{"formula": "Fr5AgO2Se", "sg": "P4/mmm, #123", "xc": "r2SCAN+rVV10 shifted to the HSE06 gap", "refractive index at long wavelengths": 1.94, "electronic permittivity": 3.77, "refractive index at 589 nm": 2.05, "birefringence at long wavelengths": 0.051, "birefringence at 589 nm": 0.069, "onset of direct absorption at 1 per μm [eV]": 2.83}